Si(100)-2×1 surface saturated with H–Si–Si–NH2 dimers, all oriented the same way within a row, F atom (bonded to Si of the surface; one of 3 alike) of reacted ClF3 (split into Cl (on Si) and 3 × F (on Si)), coverage 0.85 × 10¹⁴ cm⁻² by PBEsol ΔSCF on r2SCAN+rVV10 geometries (remark: not checked against measurements; other products may be lower) => F 1s core-electron binding-energy shift relative to molecular ClF3 in the gas phase, F bound to Cl, mean over 3 atoms -3.91 eV